When CGaV2 in R3m is calculated with DFT-r2SCAN, the shortest V–C bond length is 2.01 Å and the shortest V–Ga bond length is 2.69 Å.
When AgI6Mn2 in P-31m is calculated with r²SCAN+U+rVV10, the shortest Mn–I bond length is 2.87 Å and the shortest Ag–I bond length is 2.98 Å.